First-principles data

Ca4 O9 Ta2 in P-3c1
functional: r²SCAN
electron effective mass m*: 5.50 m_0

C11H10N2O4 in P-1
functional: r2SCAN+rVV10
electron effective mass m*: 4.60 m_0

SmOF in Pnma
functional: r²SCAN
electron effective mass m*: 1.40 m_0

F1 H1 Na1 O4 P1 Sn1 in Pnma
functional: r2SCAN+rVV10
electron effective mass m*: 1.10 m_0

C20H5F5 in P-1
functional: r2SCAN+rVV10
electron effective mass m*: 11.00 m_0

O10 Te2 V2 Zn1 in P-1
functional: r²SCAN
electron effective mass m*: 4.10 m_0

Hf1 Se2 in R-3m
functional: r2SCAN+rVV10
electron effective mass m*: 0.42 m_0

F8 Sc2 Sr1 in C2/m
functional: r²SCAN
electron effective mass m*: 5.30 m_0

Cu1 In1 S1 Te1 in Cc
functional: r2SCAN+rVV10
electron effective mass m*: 0.09 m_0

Ca1 Se6 Sn4 in P1
functional: r2SCAN+rVV10
electron effective mass m*: 0.67 m_0

Mn1 N1 P1 Th1 in P4/nmm
functional: r²SCAN
electron effective mass m*: 2.60 m_0

ScHCl2 in P63/mmc
functional: r2SCAN+rVV10
electron effective mass m*: 3.30 m_0

Ag2 Co3 F8 in C2/m
functional: r2SCAN+U
electron effective mass m*: 0.56 m_0

C8H14AgNO5S in P-1
functional: r2SCAN+rVV10
electron effective mass m*: 7.30 m_0

N2 Na2 Si1 in Pbcn
functional: r²SCAN
electron effective mass m*: 0.39 m_0

F1 O1 Ti1 in P2/m
functional: r2SCAN+U
electron effective mass m*: 0.99 m_0

Cs3 Ga1 Li2 Mo4 O16 in I-42d
functional: r²SCAN
electron effective mass m*: 4.00 m_0

Ba2 Cu1 Na1 O4 in P4/mmm
functional: r²SCAN
electron effective mass m*: 1.10 m_0

Ca2 Eu1 O6 Ru1 in Pc
functional: r²SCAN
electron effective mass m*: 23.00 m_0

Cs2 O3 Sn2 in Pnma
functional: r2SCAN+rVV10
electron effective mass m*: 1.90 m_0

In2GeSe in I-42d
functional: r2SCAN+rVV10
electron effective mass m*: 0.03 m_0

SnGeTe2 in R3m
functional: r2SCAN+rVV10
electron effective mass m*: 0.21 m_0

Cs3As2Cl9 in P-3m1
functional: r2SCAN+rVV10
electron effective mass m*: 0.61 m_0

Br4 Rb1 Tl1 Zn1 in P2_1/m
functional: r2SCAN+rVV10
electron effective mass m*: 0.73 m_0

KNiAsO4·H2O in Pmn2_1
functional: r2SCAN+U
electron effective mass m*: 0.48 m_0

Ca1 Mn1 O2 in Fd-3m
functional: r2SCAN+U
electron effective mass m*: 0.39 m_0

Sr3YbRhO6 in R-3c
functional: r²SCAN
electron effective mass m*: 43.00 m_0

K6OTe2 in P-3m1
functional: r2SCAN+rVV10
electron effective mass m*: 0.35 m_0

C28H22CuN4O6 in P-1
functional: r2SCAN+rVV10
electron effective mass m*: 33.00 m_0

Ac1 Er1 Np1 O6 in P-31c
functional: r²SCAN
electron effective mass m*: 32.00 m_0

H4 Si1 Te1 in Amm2
functional: r2SCAN+rVV10
electron effective mass m*: 0.58 m_0

O3 Se1 Tl2 in C2/m
functional: r2SCAN+rVV10
electron effective mass m*: 0.60 m_0